DFT-PBEsol predicts that P substituting for Se in Hg3Se2Cl2 (I213) (1 in 8) has an energy of substitution of 1.59 eV. DFT (LDA) predicts that a Ba substitutional on Rb (site 2 of 2) in CsRb₄I₅ (R3̄m, rhombohedral) (site fraction 1/12) (remark: doubtful: the moment doesn't fit the electron count, so bands are partly filled on this k-mesh) has a total magnetic moment per cell of 0.555 μ_B and a maximum local spin moment of 0.110 μ_B. DD-PBE0 gives a P substitutional on As in monazite-type lanthanum arsenate (site fraction 1/4) a computed width of the largest electronic gap close to EF of 7.536 eV and a computed HOMO-LUMO gap of 7.536 eV. SevenNet-0 (machine-learned potential) gives a Si substitutional on Sb (8-fold site) in CaZn₂Sb₂ (Amm2, orthorhombic) (site fraction 1/12) (remark: doubtful: it relaxed to a cell whose proportions differ from the given one's by over 8%) an energy of substitution of 0.85 eV. DFT (r2SCAN) predicts that Fr2PoCl4Br2 (I4/mmm) has an a of 7.792 Å and a cell length c of 10.74 Å. DFT (r2SCAN) predicts that the (11-20) surface of Pt2SnBi (P-6m2) (8.5 Å film) has a work function φ of 4.50 eV. hybrid DFT (HSE06) gives a Cr substitutional on Si in orthorhombic copper zinc silicon sulfide (site fraction 1/4) an a of 7.389 Å, a b-axis lattice constant of 6.475 Å, a cell length c of 6.158 Å, an average distance from the dopant site to its 4 nearest neighbors of 2.211 Å and a volume change per atom of 0.488 %. HISS gives a sheet of Ca2MnI6 (R-3) (1 layer) a maximum local spin moment of 4.753 μ_B.